First-principles data

[DFT-HSE06] Cs2F6OW in Cc: calculated band gap = 6.83 eV